* C$_{14}$H$_{14}$Cl$_2$N$_2$O$_4$ (space group P$\bar{1}$, no. 2): r2SCAN+rVV10 number of electrons in occupied 2p states per N atom 3.7, centre of gravity of the occupied N 2p states with respect to the top of the valence band -5.59 eV, number of electrons in occupied 3p states per Cl atom 5.1, centre of gravity of the occupied Cl 3p states with respect to the top of the valence band -2.68 eV
* LaMg4Al2 (space group Cmmm): r2SCAN average atomic basin volume of lanthanum from Bader analysis 26.2 Å³, average atomic basin volume of magnesium from Bader analysis 14.2 Å³, average atomic basin volume of aluminum from Bader analysis 41.6 Å³
* ZrTaNb$_{14}$ (space group Cmmm, no. 65): r2SCAN reflectance at 450 nm 55 %, reflectance at 550 nm 52 %, reflectance at 633 nm 55 %, reflectance at 650 nm 57 %
* Ag$_4$Bi$_3$GeTe$_8$ (space group R$\bar{3}$m, no. 166): r2SCAN+rVV10 lightness (L*) 87, a* -2, CIELAB b* -2, CIELAB chroma 3
* CuZrTiSe4 (space group Imma): r2SCAN incompressibility 74 GPa
* Pd$_4$CuBi (space group C2/m, no. 12): r2SCAN unscreened Drude plasma frequency ħω_p 5.25 eV, lowest principal unscreened plasma frequency 4.30 eV, plasmonic figure of merit −ε′/ε″ at 633 nm 0.41, fraction of incident sunlight absorbed by an opaque specimen 35 %, visible transmittance T$_{vis}$ at a film thickness of 10 nm 26 %, spectral width of the hyperbolic regime 0.00 eV
* EuC$_2$O$_2$N$_2$ (space group R3c, no. 161): r2SCAN local magnetic moment on Eu 6.71 Bohr magnetons
* WCo3 (space group I4/mmm): r2SCAN real permittivity ε′ at 633 nm 8.7, imaginary part of the relative permittivity at 633 nm 32